We ran r²SCAN on Y3Mg3PtCuAu (P-6) and found that its states at Fermi level with spin-orbit coupling is 0.74 per eV per atom.
When PbLaPaO2 (I4mm) is calculated with r²SCAN, the electrons per atom (filled shells, Pb 6s) is 1.5, the band centre from the Fermi level (filled shells, Pb 6s) is -8.59 eV, the electrons per atom (filled shells, Pb 6p) is 2.8, the band centre from the Fermi level (filled shells, Pb 6p) is -1.70 eV, the electrons per atom (filled shells, La 5d) is 1.5 and the band centre from the Fermi level (filled shells, La 5d) is -4.03 eV.
When intermetallic Sr3Cu4Zn4 (C2/m) is calculated with r²SCAN, the states at the Fermi level is 0.52 per eV per atom.
We ran r2SCAN+U+rVV10 on the gadolinium chromium bromide GdCrBr6 (C2) and found that its electron mass (at 7° from [101]) is 1.4 m_e, its electron mass (along b) is 4.7 m_e and its electron mass (at 6° from [10−1]) is 20 m_e.
We ran r²SCAN on the lanthanum lead carbide La3PbC (Pm-3m) and found that its states at the Fermi level per eV per atom of its element (La 5d) is 0.64, its states at the Fermi level per eV per atom of its element (La 4f) is 0.075, its states at the Fermi level per eV per atom of its element (Pb 6s) is 0.008, its states at the Fermi level per eV per atom of its element (Pb 6p) is 0.082 and its states at the Fermi level per eV per atom of its element (C 2p) is 0.14.
We ran r²SCAN on the calcium nickel arsenide Ca3Ni6As5 (Pmmn) and found that its states at the Fermi level is 0.65 per eV per atom.
We ran r²SCAN on the lanthanum manganese nitride La3Mn2N5 (Immm) and found that its largest spin moment within a sphere is 2.90 μB.
When the lead oxide PbO (Fmm2) is calculated with r2SCAN+rVV10, the mean Bader charge (Pb) is 1.24 e and the mean Bader charge (O) is -1.24 e.
When the rhodium silicide RhSi2 (Cmce) is calculated with r²SCAN, the absorption of a small sphere in water (400 to 700 nm) is 16 μm²/μm³ and the absorption of a small sphere in water (700 to 1350 nm) is 7.1 μm²/μm³.
When the lanthanum gold silicide La2Au3Si3 (Pmmn) is calculated with r²SCAN, the interband ε2 (3 eV) is 12 and the interband ε2 (5 eV) is 9.1.
When intermetallic Sc3RuZn8 (P3m1) is calculated with r²SCAN, the permittivity at 633 nm (ε1) is 0.41 and the permittivity at 633 nm (ε2) is 21.
We ran r²SCAN on intermetallic YPt4Ga6 (P-6m2) and found that its states at Fermi level with spin-orbit coupling is 0.36 per eV per atom.
We ran HSE06 on the strontium bismuth iridium oxide Sr2BiIrO6 (P21/c) and found that its computed band gap is 0.76 eV.
We ran r²SCAN on NiZn2In (Cmcm) and found that its interband ε2 (3 eV) is 19 and its interband ε2 (5 eV) is 4.8.
We ran r2SCAN+U on Rb4NaPu3O8 (C2/m) and found that its magnetisation is 0.53 T.
We ran r²SCAN on AgLi2SbS4 (I-4) and found that its energy above hull is 10 meV/atom, its cohesive energy is 3.27 eV/atom, its density is 3.40 g/cm³ and its formation energy with spin-orbit coupling is -0.714 eV/atom.